DFT results

PBEsol predicts that cubic Pt [Fm-3m, #225] has a density of states within about 0.2 eV of the Fermi level of 1.779 states/eV per atom, a mean Fermi velocity of 4.308 10⁵ m/s, a shear modulus (Hill average) of 67.49 GPa, a Young's modulus (Hill average) of 187.9 GPa, an elastic constant C11 of 359.7 GPa and an elastic constant C12 of 255.0 GPa. When it is measured, the shear modulus is 61 GPa (fcc, commercial purity), the Young's modulus is 170 GPa (polycrystal, wire), the C11 is 347 GPa (fcc) and the C12 is 250.7 GPa (single crystal, 300 K). SCAN predicts that tetragonal Ti$_{2}$Nb$_{2}$VN$_{5}$ [I4mm, #107] (+1% biaxial strain in the (100) plane) has a density of states within about 0.2 eV of the Fermi level of 0.497 states/eV per atom. PBE gives MnP-type NiSi [Pnma, #62] (at 12 GPa) a density of states within about 0.2 eV of the Fermi level of 0.244 states/eV per atom. SCAN gives NbMoC2 [Pmm2] (-0.5% biaxial strain in the (001) plane) a density of states within about 0.2 eV of the Fermi level of 0.616 states/eV per atom, a mean Fermi velocity of 3.667 10⁵ m/s, an energy relative to the unstrained cell of 1.122 meV/atom and a mean in-plane stress, positive in tension of -3.509 GPa. SCAN predicts that monoclinic Bi$_{4}$P$_{3}$Cl$_{3}$ [Cm, #8] has a density of states within about 0.2 eV of the Fermi level of 0.248 states/eV per atom. LDA gives orthorhombic TaSi [Cmmm, #65] a density of states within about 0.2 eV of the Fermi level of 0.411 states/eV per atom and a mean Fermi velocity of 8.350 10⁵ m/s. PBE gives orthorhombic GaSn [Imm2, #44] (-1% biaxial strain in the (001) plane) a density of states within about 0.2 eV of the Fermi level of 0.486 states/eV per atom, an energy relative to the unstrained cell of 1.323 meV/atom and a mean in-plane stress, positive in tension of -1.013 GPa. PBE gives BaTi3O6 [P4/mmm] a density of states within about 0.2 eV of the Fermi level of 0.369 states/eV per atom, a spin polarisation near the Fermi level of 54.31 % and a largest spin moment on one atom of 1.039 μB. AM05 gives rhombohedral CdMnO$_{2}$ [R-3m, #166] (-2.4% biaxial strain in the (0001) plane) (remark: doubtful) a density of states within about 0.2 eV of the Fermi level of 0.193 states/eV per atom and a spin polarisation near the Fermi level of 83.41 %. PBEsol predicts that NaInO2 [P4mm] (on the lattice of CuInO2) (remark: doubtful) has a density of states within about 0.2 eV of the Fermi level of 0.134 states/eV per atom. r²SCAN gives trigonal ZrTe$_{2}$ [P-3m1, #164] (+1% biaxial strain in the (0001) plane) a density of states within about 0.2 eV of the Fermi level of 0.249 states/eV per atom and a mean Fermi velocity of 4.843 10⁵ m/s. PBEsol predicts that monoclinic Al$_{2}$WMo [C2/m, #12] (-1% biaxial strain in the (001) plane) has a density of states within about 0.2 eV of the Fermi level of 0.522 states/eV per atom, a mean Fermi velocity of 6.576 10⁵ m/s, an energy relative to the unstrained cell of 3.998 meV/atom and a mean in-plane stress, positive in tension of -4.191 GPa.